DFT results

We ran HSE06 hybrid DFT on rhombohedral intermetallic CoAu₃ (R-3m) and found that its formation energy is -0.02 eV/atom.

We ran r2SCAN+D4 on tetragonal rubidium magnesium antimonide RbMg₄Sb₃ (P4/mmm) (remark: doubtful: it includes the strain energy of another functional's geometry) and found that its formation energy is -0.61 eV/atom.

When monoclinic intermetallic TiNb₄ (C2/m) is calculated with HSE06 hybrid DFT, the formation energy is 0.02 eV/atom.

We ran r2SCAN meta-GGA on tetragonal lead titanium niobium oxide Pb₂TiNbO₆ (P4/mmm) and found that its formation energy is -2.37 eV/atom.

When orthorhombic Ba₃SiO (Imma) is calculated with r2SCAN meta-GGA, the formation energy is -1.40 eV/atom.

When monoclinic magnesium zinc cadmium oxide Mg₂Zn₂CdO₅ (Cm) is calculated with MACE-MPA-0 (machine-learned potential), the formation energy is -1.95 eV/atom.

We ran rev-vdW-DF2 on RbK2LuBr6 (R3) and found that its formation energy is -2.10 eV/atom.

We ran r2SCAN+rVV10 on trigonal MoTiSeTe₃ (P3m1) and found that its formation energy is -0.57 eV/atom.

When Ga3Al2N2As3 (R3m) is calculated with r2SCAN meta-GGA, the formation energy is -0.28 eV/atom.

We ran HSE06 hybrid DFT on Rb3Cd2Cl7 (I4/mmm) and found that its formation energy is -1.69 eV/atom.

We ran HSE06 hybrid DFT on tetragonal hafnium vanadium nitride HfV₂N (P4/nmm) (remark: doubtful: it includes the strain energy of another functional's geometry) and found that its formation energy is -0.94 eV/atom.

When orthorhombic intermetallic Ca₂MgNi₂ (Immm) is calculated with DFT-LDA, the formation energy is -0.08 eV/atom.

We ran optB88-vdW on cubic intermetallic Nb₆IrSn (Pm-3) and found that its formation energy is -0.23 eV/atom.

When trigonal Ga₆PSb₅ (P3m1) is calculated with r2SCAN meta-GGA, the formation energy is -0.22 eV/atom.

We ran r2SCAN meta-GGA on tetragonal Bi₂Na₂O₂SSe (P4mm) (remark: doubtful: it includes the strain energy of another functional's geometry) and found that its formation energy is -1.04 eV/atom.

We ran DFT (PBEsol) on orthorhombic intermetallic Nb₂Ga₅Pd (C222) and found that its formation energy is -0.37 eV/atom.